Simulation summary

compound  space group  system  functional  remark  result
HgPSeS2  No. 12  -  HSE06+D3  without LO-TO splitting  maximum zone-center phonon frequency (no LO-TO splitting) 593 1/cm
Fr2LaInI6  No. 225  -  r2SCAN  -  reciprocal of the direction-averaged inverse hole effective mass 0.430 m_0
InAl2PAs2  I-4m2  on the lattice of GaAl2PAs2  r2SCAN+D3(BJ)  -  calculated direct band gap 1.754 eV
TaPt  No. 123  -  LDA  without LO-TO splitting  maximum zone-center phonon frequency (no LO-TO splitting) 173 1/cm
La2CaSnO6  No. 148  -  HSE06  -  calculated energy gap 5.79 eV
Au2AgCuIn2  No. 115  -  PBEsol+SOC  doubtful: it includes the strain energy of another functional's geometry  E_f -0.02 eV/atom
CsPbBiCl6  No. 149  -  LDA  doubtful: it relaxed to a cell whose proportions differ from the given one's by over 8%  Hill shear modulus 2.55 GPa; Hill-averaged Young's modulus 7.16 GPa; elastic stiffness constant C11 25.05 GPa; elastic stiffness constant C12 21.81 GPa; elastic stiffness constant C13 9.60 GPa
MgAg4P2  P42/mnm  -  PBEsol  -  density of states within about 0.4 eV of the Fermi energy 0.143 states/eV per atom; Hill shear modulus 25.73 GPa; Hill-averaged Young's modulus 70.59 GPa; elastic stiffness constant C11 124.9 GPa; elastic stiffness constant C12 75.29 GPa; elastic stiffness constant C13 73.74 GPa
In4AsPSb2  No. 8  +2.4% shear deformation between [010] and [100]  r2SCAN  -  lowest zone-centre optic mode frequency (negative when imaginary) 36.33 1/cm
MgYSn2  No. 139  -  HISS  -  volume per atom 24.4 Å³ per atom
SrCu2Sn2  No. 12  uniaxial [001] strain of +1%  PET-MAD-S 1.6 (machine-learned potential)  without LO-TO splitting  maximum zone-center phonon frequency (no LO-TO splitting) 201 1/cm
Cs3PO2S2  No. 44  -  PBEsol  -  lowest zone-centre optic mode frequency (negative when imaginary) -49.32 1/cm; orientationally averaged electronic relative permittivity εr,∞ 3.207; isotropically averaged refractive index n(λ → ∞) 1.791
Ag2CuAuGa8  No. 139  -  PET-OMAD-S (machine-learned potential)  -  volume per atom 18.0 Å³ per atom
RbK2AgO2  No. 139  -  PBEsol+D3  -  reciprocal of the direction-averaged inverse hole effective mass 2.195 m_0
SrCaAg2Ni2Si4  No. 21  -  r2SCAN  -  lowest zone-centre optic mode frequency (negative when imaginary) 71.61 1/cm
TiRuCN  No. 25  -  r2SCAN  -  E_f -0.26 eV/atom